Computed values

bare Ru(0001), Cl atom (bonded to Nb, and to Ru of the surface; one of 2 alike) of intact adsorbed NbCl5, coverage 0.99 per nm² by r2SCAN on r2SCAN+rVV10 geometries → Bader charge of Cl (ground state) -0.52 e, Bader charge of Cl (with the core hole, counting its charge) -0.03 e, adsorbate's gain of Bader electrons with the core hole (which overstates the charge transfer) 0.72
amorphous SiO2 with 4.1 OH per nm², Cl atom (in C2H6ClSi; bonded to Si; accepting an H bond from O) of the adsorbed product of the step O-H* + SiMe3Cl → O-SiMe2Cl* + CH4, coverage 0.69 per nm² by r2SCAN on r2SCAN+rVV10 geometries (remark: one small patch, and a learned potential made the glass; the surface is metastable, as it has a lower form; the product may have lower forms) → Bader charge of Cl (ground state) -0.76 e, Bader charge of Cl (with the core hole, counting its charge) 0.01 e, adsorbate's gain of Bader electrons with the core hole (which overstates the charge transfer) 0.11
a-Si3N4 with 4.3 NH2 sites and 4.3 NH sites per nm² of surface, Cl atom (bonded to Zr; one of 4 alike) of intact adsorbed ZrCl4, surface coverage 0.86 nm⁻² by r2SCAN on r2SCAN+rVV10 geometries (remark: one small patch, and a learned potential made the glass; the surface is metastable, as it has a lower form) → Bader charge of Cl (ground state) -0.67 e, Bader charge of Cl (with the core hole, counting its charge) 0.03 e, adsorbate's gain of Bader electrons with the core hole (which overstates the charge transfer) 0.16, range of the initial-state Cl 2p3/2 shifts over the like atoms (highest less lowest) 0.23 eV
bare AlN(10-10), Cl atom (bonded to 2 Al of the surface) of reacted AlCl3 (split into AlCl2 (on Al and N) and Cl (on Al)), coverage 1.08 per nm² by r2SCAN on r2SCAN+rVV10 geometries (remark: other products may be lower) → Bader charge of Cl (ground state) -0.85 e, Bader charge of Cl (with the core hole, counting its charge) -0.05 e, adsorbate's gain of Bader electrons with the core hole (which overstates the charge transfer) 0.17
gaseous thionyl chloride (SOCl2), Cl atom (bonded to S; one of 2 alike), isolated molecule by r2SCAN on r2SCAN+rVV10 geometries → Bader charge of Cl (ground state) -0.27 e, Bader charge of Cl (with the core hole, counting its charge) 0.26 e
amorphous Al2O3 with 7.2 OH per nm², Cl atom (bonded to Si; accepting an H bond from O) of intact adsorbed SiH2Cl2, coverage 0.90 per nm² by r2SCAN on r2SCAN+rVV10 geometries (remark: one small patch, and a learned potential made the glass; the surface is metastable, as it has a lower form; a bond of the surface opens) → Bader charge of Cl (ground state) -0.76 e, Bader charge of Cl (with the core hole, counting its charge) 0.02 e, adsorbate's gain of Bader electrons with the core hole (which overstates the charge transfer) 0.11
amorphous HfO2 with 6.7 OH per nm², Cl atom (bonded to B; accepting an H bond from O; one of 2 alike) of intact adsorbed BCl3, coverage 0.84 per nm² by r2SCAN on r2SCAN+rVV10 geometries (remark: one small patch, and a learned potential made the glass; a bond of the surface opens) → Bader charge of Cl (ground state) -0.73 e, Bader charge of Cl (with the core hole, counting its charge) 0.03 e, adsorbate's gain of Bader electrons with the core hole (which overstates the charge transfer) 0.15
bare Mo(110) slab, Cl atom (in Cl3Mo; bonded to Mo, and to Mo of the surface) of the adsorbed product of the step MoCl4* → MoCl3* + Cl* (earlier: MoCl5 dissociates at its bond to Cl), surface coverage 0.89 nm⁻² by r2SCAN on r2SCAN+rVV10 geometries (remark: the product may have lower forms) → Bader charge of Cl (ground state) -0.61 e, Bader charge of Cl (with the core hole, counting its charge) -0.06 e, adsorbate's gain of Bader electrons with the core hole (which overstates the charge transfer) 0.72
CoSi2(111) (bare, Si-Co-Si termination), Cl atom (in Cl3Zr; bonded to Zr) of reacted ZrCl4 (split into Cl3Zr (on Co and Si) and Cl (on Co and Si)), surface coverage 0.91 nm⁻² by r2SCAN on r2SCAN+rVV10 geometries (remark: other products may be lower) → Bader charge of Cl (ground state) -0.60 e, Bader charge of Cl (with the core hole, counting its charge) 0.03 e, adsorbate's gain of Bader electrons with the core hole (which overstates the charge transfer) 0.70
bare NiSi(010), in the setting Pnma, whose b is the shortest axis, Cl atom (in C2H6ClSi; bonded to Si, and to Ni of the surface) of reacted SiMe2Cl2 (split into C2H6ClSi (on Ni and Si) and Cl (on Si)), coverage 0.89 per nm² by r2SCAN on r2SCAN+rVV10 geometries (remark: the thin slab distorts; the surface is metastable, as it has a lower form; other products may be lower) → Bader charge of Cl (ground state) -0.72 e, Bader charge of Cl (with the core hole, counting its charge) -0.07 e, adsorbate's gain of Bader electrons with the core hole (which overstates the charge transfer) 0.71
pristine TiN(100), Cl atom (bonded to Al, and to Ti of the surface; one of 3 alike) of intact adsorbed AlCl3, surface coverage 0.86 nm⁻² by r2SCAN on r2SCAN+rVV10 geometries → Bader charge of Cl (ground state) -0.81 e, Bader charge of Cl (with the core hole, counting its charge) -0.10 e, adsorbate's gain of Bader electrons with the core hole (which overstates the charge transfer) 0.37, range of the initial-state Cl 2p3/2 shifts over the like atoms (highest less lowest) 0.07 eV
pristine RuAl(110), Cl atom (bonded to 2 Ru and Al of the surface; one of 3 alike) of reacted GeCl4 (split into ClGe (on Ru) and 3 × Cl (on Al and Ru)), surface coverage 1.00 nm⁻² by r2SCAN on r2SCAN+rVV10 geometries (remark: other products may be lower) → Bader charge of Cl (ground state) -0.61 e, Bader charge of Cl (with the core hole, counting its charge) -0.10 e, adsorbate's gain of Bader electrons with the core hole (which overstates the charge transfer) 0.62, range of the initial-state Cl 2p3/2 shifts over the like atoms (highest less lowest) 0.10 eV
clean monoclinic ZrO2(-111) surface, Cl atom (in ClH2Si; bonded to Si, and to Zr of the surface) of reacted SiH2Cl2 (split into ClH2Si (on O and Zr) and Cl (on Zr)), surface coverage 0.75 nm⁻² by r2SCAN on r2SCAN+rVV10 geometries (remark: other products may be lower) → Bader charge of Cl (ground state) -0.76 e, Bader charge of Cl (with the core hole, counting its charge) 0.01 e, adsorbate's gain of Bader electrons with the core hole (which overstates the charge transfer) 0.16
bare Cu(111) slab, Cl atom (bonded to Mo, and to Cu of the surface) of intact adsorbed MoO2Cl2, surface coverage 1.14 nm⁻² by r2SCAN on r2SCAN+rVV10 geometries (remark: partly dissociated, with a bond stretched by over 18%; at best metastable, as a reacted form is lower) → Bader charge of Cl (ground state) -0.54 e, Bader charge of Cl (with the core hole, counting its charge) -0.01 e, adsorbate's gain of Bader electrons with the core hole (which overstates the charge transfer) 0.70
bare (100)-oriented silicon surface with asymmetric dimers in a primitive (2×2) pattern, Cl atom (in ClMoO2; bonded to Mo) of the adsorbed product of the step MoO2Cl2 → MoO2Cl* + Cl*, surface coverage 0.85 nm⁻² by r2SCAN on r2SCAN+rVV10 geometries (remark: the product may have lower forms; less sure, as electrons probably drifted into a level that the hole pulls down) → Bader charge of Cl (with the core hole, counting its charge) 0.04 e, adsorbate's gain of Bader electrons with the core hole (which overstates the charge transfer) 0.40
2H-WSe2 [P63/mmc], Cl on Se's site next to a vacancy of Se, 2H polytype, at the measured lattice, charge +1, atom: Cl with 3 W at 2.43 Å, part of the defect by r2SCAN → Bader charge of Cl (ground state) -0.55 e